DFT results

rev-vdW-DF2 run on IrTe6I3 (R-3c) finished: ΔHf = -0.17 eV atom⁻¹
DFT (r2SCAN) run on strontium metaborate (Pbcn) finished: ΔHf = -2.92 eV atom⁻¹
DFT (r2SCAN) run on Al2C (P63/mmc) finished: ΔHf = -0.07 eV atom⁻¹
DFT (r2SCAN) run on Sc4Mg3Zn (P4/mmm) finished: ΔHf = -0.12 eV atom⁻¹
r2SCAN+rVV10 run on Cu2K2Te5 (Cmcm) finished: ΔHf = -0.51 eV atom⁻¹
DFT (r2SCAN) run on chalcopyrite AgGaSe2 (I-42d) finished: ΔHf = -0.54 eV atom⁻¹ [measured: formation enthalpy -239.4 kJ/mol, or -0.6203 eV/atom (298 K, EMF)]
HSE06+D3 run on GaBe2AgTe4 (I-42m) finished: ΔHf = -0.34 eV atom⁻¹
DFT (r2SCAN) run on Y5Ge2Sb2 (Cmce) finished: ΔHf = -1.15 eV atom⁻¹
r2SCAN+rVV10 run on InMgCuTe3 (C2221) finished: ΔHf = -0.55 eV atom⁻¹
hybrid DFT (HSE06) run on Sc2GeTe (R-3m) finished: ΔHf = -1.16 eV atom⁻¹
r2SCAN+rVV10 run on molybdenum(VI) fluoride (Pnma) finished: ΔHf = -2.71 eV atom⁻¹
DFT (r2SCAN) run on Sc3N2S (P63/mmc) finished: ΔHf = -2.14 eV atom⁻¹
DFT (r2SCAN) run on SnRh2Si (Pmmn) finished: ΔHf = -0.70 eV atom⁻¹
DFT (r2SCAN) run on BeZnTe2 (I-42d) finished: ΔHf = -0.51 eV atom⁻¹
DFT (r2SCAN) run on MnPt2Si (Cmcm) finished: ΔHf = -0.73 eV atom⁻¹
DFT (r2SCAN) run on Co7Zr4Ge6 (Im-3m) finished: ΔHf = -0.54 eV atom⁻¹